DFT results

BeHgZnS3 (space group Imm2) | PBEsol | median optical transition energy 5.707 eV
CdIn3Mg4 (space group P4/mmm) | HSE06 | calculated E_gap 0.0 eV
Ta2FeTeS5 (space group Cm) | SevenNet-0 (machine-learned potential) (remark: doubtful: it includes the strain energy of another functional's geometry) | formation enthalpy -0.7 eV/atom
BClBrI (space group P21/m), under biaxial strain of -1% in the (010) plane | rev-vdW-DF2 | mean atomic volume 31 A^3/atom
CuIrMoW (space group Pmm2), uniaxially strained by +2% along [010] | r²SCAN | electronic density of states near the Fermi level (within about 0.2 eV) 0.644 states/eV per atom | mean Fermi speed 4.248 10⁵ m/s | total energy per atom referenced to zero strain 7.502 meV/atom | axial stress under uniaxial loading (tensile positive) 8.343 GPa
IrCuLa2As2O2 (space group P-4m2), under biaxial strain of -4.5% in the (001) plane | r²SCAN | electronic density of states near the Fermi level (within about 0.2 eV) 0.486 states/eV per atom | total energy per atom referenced to zero strain 34.02 meV/atom | average of the two in-plane principal stresses (tension taken as positive) -6.221 GPa
Mn2P (space group P63/mmc) | PET-OMat-S (machine-learned potential) | G_VRH 88.53 GPa | VRH Young's modulus 223.5 GPa | second-order elastic constant C11 245.8 GPa | second-order elastic constant C12 97.12 GPa | second-order elastic constant C13 110.5 GPa | second-order elastic constant C33 288.2 GPa
SrLa3Mg4 (space group P4/mmm) | PBEsol | electronic density of states near the Fermi level (within about 0.4 eV) 1.048 states/eV per atom